Computed values

* simple cubic Sb, r2SCAN-relaxed structure: r²SCAN with spin–orbit coupling (remark: without dispersion, so weakly bound layers or chains may lie too far apart; the lattice has imaginary phonons at 295 K in one or more functionals) G/A (ballistic) across (001) 0.850 ×10¹⁵ S/m², G/A (ballistic) across (110) 1.01 ×10¹⁵ S/m², G/A (ballistic) across (111) 1.12 ×10¹⁵ S/m²
* intermetallic MoPt₂ (No. 71), structure optimized with r2SCAN, axes chosen so that c > b > a: r²SCAN (remark: the lattice has imaginary phonons at 295 K in one or more functionals) G/A (ballistic) across (111) 1.07 ×10¹⁵ S/m²
* B19 MoPt: TASK (remark: not checked against measurements) G/A (ballistic) across (111) 0.861 ×10¹⁵ S/m², orientation-averaged ballistic conductance per unit area 0.767 ×10¹⁵ S/m²
* WC-type NbN, r2SCAN-relaxed structure: r²SCAN with spin–orbit coupling G/A (ballistic) across (0001) 0.0650 ×10¹⁵ S/m², G/A (ballistic) across (10-10) 0.0845 ×10¹⁵ S/m², G/A (ballistic) across (11-20) 0.0846 ×10¹⁵ S/m², G/A (ballistic) across (10-11) 0.0792 ×10¹⁵ S/m²
* CsCl-type AgZn, r2SCAN-relaxed structure: r²SCAN with spin–orbit coupling G/A (ballistic) across (001) 0.916 ×10¹⁵ S/m², G/A (ballistic) across (110) 0.896 ×10¹⁵ S/m², G/A (ballistic) across (111) 0.950 ×10¹⁵ S/m²
* Hf2PbC (P63/mmc), r2SCAN structure: r²SCAN G/A (ballistic) across (0001) 0.266 ×10¹⁵ S/m², G/A (ballistic) across (10-10) 0.665 ×10¹⁵ S/m², G/A (ballistic) across (11-20) 0.669 ×10¹⁵ S/m², G/A (ballistic) across (10-11) 0.658 ×10¹⁵ S/m²
* Heusler ScPt₂Sn, r2SCAN-relaxed structure: LAK (remark: the lattice has imaginary phonons at 295 K in one or more functionals) G/A (ballistic) across (001) 0.705 ×10¹⁵ S/m², G/A (ballistic) across (110) 0.743 ×10¹⁵ S/m², G/A (ballistic) across (111) 0.766 ×10¹⁵ S/m²
* intermetallic SrMg₂Pd (No. 63), r²SCAN meta-GGA geometry, axes labelled b, c, a from longest to shortest: LAK G/A (ballistic) across (111) 0.513 ×10¹⁵ S/m²
* intermetallic Sc₂Pt (No. 62), r²SCAN meta-GGA geometry, axes labelled c, a, b from longest to shortest: r²SCAN G/A (ballistic) across (001) 0.371 ×10¹⁵ S/m², G/A (ballistic) across (100) 0.251 ×10¹⁵ S/m², G/A (ballistic) across (010) 0.418 ×10¹⁵ S/m², G/A (ballistic) across (110) 0.377 ×10¹⁵ S/m², G/A (ballistic) across (101) 0.311 ×10¹⁵ S/m², G/A (ballistic) across (011) 0.402 ×10¹⁵ S/m²
* silver cadmium antimonide (AgCdSb) (No. 216), r2SCAN-relaxed structure: r²SCAN (remark: without dispersion, so weakly bound layers or chains may lie too far apart) G/A (ballistic) across (001) 0.397 ×10¹⁵ S/m², G/A (ballistic) across (110) 0.406 ×10¹⁵ S/m², G/A (ballistic) across (111) 0.419 ×10¹⁵ S/m²
* Li2La2Si3 (Cmcm), r2SCAN structure, axes a < c < b: r²SCAN with spin–orbit coupling G/A (ballistic) across (111) 0.0993 ×10¹⁵ S/m²
* lanthanum ruthenium germanide (LaRuGe₃) (No. 107), r2SCAN-relaxed structure: r²SCAN with spin–orbit coupling G/A (ballistic) across (001) 0.502 ×10¹⁵ S/m², G/A (ballistic) across (100) 0.340 ×10¹⁵ S/m², G/A (ballistic) across (110) 0.333 ×10¹⁵ S/m², G/A (ballistic) across (101) 0.381 ×10¹⁵ S/m², G/A (ballistic) across (111) 0.357 ×10¹⁵ S/m²
* intermetallic Ca₃Ag₂Al₇ (No. 166), r2SCAN-relaxed structure: r²SCAN with spin–orbit coupling G/A (ballistic) across (0001) 0.319 ×10¹⁵ S/m², G/A (ballistic) across (10-10) 0.508 ×10¹⁵ S/m², G/A (ballistic) across (11-20) 0.522 ×10¹⁵ S/m², G/A (ballistic) across (10-11) 0.503 ×10¹⁵ S/m²
* intermetallic SrPtSn (No. 62), r²SCAN meta-GGA geometry, axes labelled c, a, b from longest to shortest: HSE06 G/A (ballistic) across (111) 0.328 ×10¹⁵ S/m²
* rhodium silicide (Rh₂Si) (No. 62): LAK (remark: not checked against measurements) G/A (ballistic) across (111) 0.509 ×10¹⁵ S/m², orientation-averaged ballistic conductance per unit area 0.529 ×10¹⁵ S/m²
* scandium osmium boride (Sc₂Os₅B₄) (No. 55), crystal structure from r2SCAN, cell edges c, a, b in order of increasing length: r²SCAN G/A (ballistic) across (001) 0.139 ×10¹⁵ S/m², G/A (ballistic) across (100) 0.0983 ×10¹⁵ S/m², G/A (ballistic) across (010) 0.167 ×10¹⁵ S/m², G/A (ballistic) across (110) 0.133 ×10¹⁵ S/m², G/A (ballistic) across (101) 0.135 ×10¹⁵ S/m², G/A (ballistic) across (011) 0.144 ×10¹⁵ S/m²
* YNi3Ga2 (P6/mmm), r2SCAN structure: PBEsol G/A (ballistic) across (0001) 0.858 ×10¹⁵ S/m², G/A (ballistic) across (10-10) 0.268 ×10¹⁵ S/m², G/A (ballistic) across (11-20) 0.265 ×10¹⁵ S/m², G/A (ballistic) across (10-11) 0.778 ×10¹⁵ S/m²
* niobium nickel boride (NbNiB) (No. 63), crystal structure from r2SCAN, cell edges c, a, b in order of increasing length: PBEsol G/A (ballistic) across (111) 0.537 ×10¹⁵ S/m²
* Y4C5 (Pbam), r2SCAN structure, axes c < a < b: r²SCAN with spin–orbit coupling G/A (ballistic) across (111) 0.392 ×10¹⁵ S/m²
* lanthanum ruthenium aluminum boride (LaRu₂Al₂B) (No. 123), r2SCAN-relaxed structure: LAK G/A (ballistic) across (001) 0.339 ×10¹⁵ S/m², G/A (ballistic) across (100) 0.285 ×10¹⁵ S/m², G/A (ballistic) across (110) 0.272 ×10¹⁵ S/m², G/A (ballistic) across (101) 0.323 ×10¹⁵ S/m², G/A (ballistic) across (111) 0.301 ×10¹⁵ S/m²
* intermetallic Li₂AgSn (No. 216): r²SCAN (remark: not checked against measurements) G/A (ballistic) across (001) 0.613 ×10¹⁵ S/m², G/A (ballistic) across (110) 0.611 ×10¹⁵ S/m², G/A (ballistic) across (111) 0.625 ×10¹⁵ S/m², orientation-averaged ballistic conductance per unit area 0.616 ×10¹⁵ S/m²
* LuGe2 (Cmcm), r2SCAN structure, axes c < a < b: HSE06 G/A (ballistic) across (001) 0.718 ×10¹⁵ S/m², G/A (ballistic) across (100) 0.610 ×10¹⁵ S/m², G/A (ballistic) across (010) 0.386 ×10¹⁵ S/m², G/A (ballistic) across (110) 0.603 ×10¹⁵ S/m², G/A (ballistic) across (101) 0.641 ×10¹⁵ S/m², G/A (ballistic) across (011) 0.707 ×10¹⁵ S/m²
* L1₂-ordered Pt₃Ag, r2SCAN-relaxed structure: HSE06 G/A (ballistic) across (001) 1.03 ×10¹⁵ S/m², G/A (ballistic) across (110) 1.03 ×10¹⁵ S/m², G/A (ballistic) across (111) 1.01 ×10¹⁵ S/m²
* NiHg4 (Im-3m), r2SCAN structure: r²SCAN G/A (ballistic) across (001) 0.280 ×10¹⁵ S/m², G/A (ballistic) across (110) 0.297 ×10¹⁵ S/m², G/A (ballistic) across (111) 0.315 ×10¹⁵ S/m²